Computed values

HSE06 run on an O vacancy near the interface of amorphous La2O3 on amorphous HfO2, 4.5 Å into the amorphous La2O3 from interface 2, at a site bonded to 4 La (remark: one site in one model; the glass itself may hold the carrier; this method missed its lab check) finished: E(+1/0) − E_V, with E_V of amorphous La2O3 = 4.04 eV, thermodynamic transition level (+1/0), energy below the conduction band minimum of amorphous La2O3 = 0.69 eV, E(+1/0) − E_V, with E_V of amorphous HfO2 = 4.75 eV, thermodynamic transition level (+1/0), energy below the conduction band minimum of amorphous HfO2 = 0.80 eV
HSE06 run on O vacancy with added S near the amorphous La2O3/amorphous SiO2 interface, 0.5 Å into the amorphous La2O3 from interface 1 (remark: one site in one model; one charge is only metastable; the glass itself may hold the carrier; includes a wider rearrangement of the stack; its depth differs with its charge; this method missed its lab check) finished: E(0/-1) − E_V, with E_V of amorphous La2O3 = 5.15 eV